Calculated properties

## SiGe (F-43m) at a substitutional Sb doping level of 2.2×10²⁰ cm⁻³ (Si-site dopant fraction x = 0.926%), ordered alloy, neutral dopants in a periodic supercell, undoped r2SCAN lattice parameters, without SOC
r2SCAN results
remark: not checked against measurements
no. of mobile electrons per dopant atom: 1

## an isolated pair of neutral Ge and Ru atoms, lowest electronic state found, relative to the separate atoms
scalar-relativistic ωB97M-V results
remark: not checked against measurements
interatomic potential at 0.7 Å: 637.3 eV
interatomic potential at 0.8 Å: 385.6 eV
interatomic potential at 0.9 Å: 241.5 eV
interatomic potential at 1 Å: 152.8 eV
interatomic potential at 1.1 Å: 96.48 eV
interatomic potential at 1.2 Å: 59.94 eV

## the reaction cyclo[CH2CH2CH2CH2CH2CH2CHCH]* → cyclo[CH2CH2CH2CHCH2CH2CHCH]* + H* on Cu(111)
harmonic transition-state theory on rev-vdW-DF2 results
remark: this method missed its lab check on barriers
lg(k_fwd/s⁻¹) at 200 °C: -2.0
lg(k_fwd/s⁻¹) at 300 °C: 0.6
lg(k_fwd/s⁻¹) at 400 °C: 2.4
log10(k_rev/s⁻¹) at 300 °C, per site at unit coverages: 9.2
log₁₀ of the surface reaction probability per collision from the gas phase at 300 °C: -9.9

## loss of F⁻ from WF2Cl3 on gas-phase electron attachment to leave neutral WFCl3
r2SCAN-D4//ωB97X-D3(BJ) results
remark: not checked against measurements
minimum energy thermochemically required for the reaction at 0 K: 1.52 eV

## SiHCl* → SiCl* + H* on Co/Si-terminated CoSi2(110)
optB88-vdW//rev-vdW-DF2 results
remark: not checked against measurements
reaction energy at infinite separation of the adsorbed species: -0.30 eV

## 3C-SiC (F-43m), Pt on C's site, charge +2, no free-carrier scattering, 1e20 defects/cm³
PBEsol (partly with r2SCAN force constants) + T-matrix and Boltzmann transport results
remark: the same calculation in r2SCAN missed its lab check on dopants that give free carriers; the defect's scattering is probably a little low; from a small supercell, whose images affect the defect strongly
mode-averaged phonon-defect scattering rate at ν = 2 THz: 33 ns⁻¹
mode-averaged phonon-defect scattering rate at ν = 3 THz: 91 ns⁻¹
mode-averaged phonon-defect scattering rate at ν = 4 THz: 27 ns⁻¹
mode-averaged phonon-defect scattering rate at ν = 6 THz: 38 ns⁻¹
mode-averaged phonon-defect scattering rate at ν = 8 THz: 110 ns⁻¹
mode-averaged phonon-defect scattering rate at ν = 12 THz: 120 ns⁻¹

## initially bare Rh(100), after adsorbing 3.5 O per nm², 1.15 nm² cell
rev-vdW-DF2//r2SCAN+rVV10 results
remark: r2SCAN+rVV10 missed its lab check on level shifts
surface work function: 5.66 eV
Δφ vs. the unmodified surface: 0.28 eV

## amorphous oxide of Ga and Zn in the atomic ratio 5:1, Ga atom (bonded to 4 O; to 5 O without the defect; 2.84 Å from the defect) at an O vacancy (charge +2; the missing O was bonded to 3 Ga; nearest metals Ga at 2.3 Å, Ga at 2.3 Å, Ga at 2.6 Å, Ga at 2.8 Å and Ga at 3.5 Å)
r2SCAN results
remark: such values missed their lab check; a learned potential made the glass
NQCC C_Q for Ga-71: 18.2 MHz
electric field gradient asymmetry parameter: 0.68